- SnGe2C4Si (I-4): PBEsol V/N 12.4 A^3/atom
- Cs4RbKBi2 (P-6): MACE-MPA-0 (machine-learned potential) V/N 56.6 A^3/atom
- CS2 (Cmce): r2SCAN+rVV10 V/N 25.1 A^3/atom
- cubic GaGeBi₂ (No. 225): AM05 V/N 24.2 A^3/atom